| compound | symmetry | system | theory | remark | result |
|---|---|---|---|---|---|
| Σ5 (210)[001] symmetric tilt grain boundary in CsCl-type NiAl | - | uniaxial tensile strain along the GB normal, no Poisson contraction, 0 K, 88-site bicrystal, narrowest width 5.7 Å, GB separation 14 Å, cutoff energy 450 eV | DFT-PBEsol | not checked against measurements; usually a few % past an instability | ideal tensile strength (maximum normal stress) 20.2 GPa |
| Ge (germanium) | Fd-3m, No. 227 | ordered substitutional alloy with In occupying 1/16 of the Ge sites, neutral Ge15In supercell, space group F-43m, uniaxial tension along [111], all other stress components relaxed | DFT-r2SCAN | not checked against measurements; earlier instabilities weren't tested | ideal strength in tension (first peak of the true stress vs. strain curve) 12.8 GPa; engineering tensile strain at peak stress 17.5 %; change in ideal tensile strength relative to the pure host -12.1 % |
| BAs | F-43m | under a constant hydrostatic pressure of 8 GPa, in tension along [100], other stresses relaxed, stress and strain counted from the hydrostatic state | DFT-r2SCAN | not checked against measurements | ideal strength in tension (first peak of the true stress vs. strain curve) 62.9 GPa; engineering tensile strain at peak stress 32.5 % |
| AlN | P63mc | ordered alloy with C on 1 of 8 Al sites, wurtzite structure, neutral Al7CN8 cell of symmetry Cm, in tension along [0001], other stresses relaxed | RPBE | not checked against measurements; the cell distorts with no load, and only one orientation of that was followed; earlier instabilities weren't tested | ideal strength in tension (first peak of the true stress vs. strain curve) 25.6 GPa; engineering tensile strain at peak stress 10.8 %; change in ideal tensile strength relative to the pure host -28.0 % |
| Ti2AlN | P6_3/mmc, No. 194 | MAX-phase structure under uniaxial tensile stress along [10-10], lateral and shear stresses relaxed to zero | DFT-PBEsol | the same calculation in r2SCAN missed its lab check | ideal strength in tension (first peak of the true stress vs. strain curve) 26.2 GPa |
| Mo (molybdenum) | Im-3m, No. 229 | ordered substitutional alloy with Se occupying 1/16 of the Mo sites, uncharged Mo15Se ordered cell, symmetry Pm-3m, pulled along [100] under uniaxial stress | DFT-PBEsol | not checked against measurements; earlier instabilities weren't tested | ideal strength in tension (first peak of the true stress vs. strain curve) 24.3 GPa; engineering tensile strain at peak stress 12.5 %; change in ideal tensile strength relative to the pure host -19.2 % |
| TiN (titanium nitride) | Fm-3m, No. 225 | ordered substitutional alloy with F occupying 1/8 of the N sites, neutral Ti8N7F cell of symmetry Fm-3m, in tension along [100], other stresses relaxed | RPBE | not checked against measurements; earlier instabilities weren't tested; the pure host has one before its peak | ideal strength in tension (first peak of the true stress vs. strain curve) 21.3 GPa; engineering tensile strain at peak stress 12.5 %; change in ideal tensile strength relative to the pure host -19.4 % |
| ZnS (zinc sulfide) | F-43m, No. 216 | under uniaxial tension along [100], all other stress components relaxed | RPBE | the same calculation in r2SCAN missed its lab check; in r2SCAN an instability sets in before the peak | ideal strength in tension (first peak of the true stress vs. strain curve) 25.0 GPa |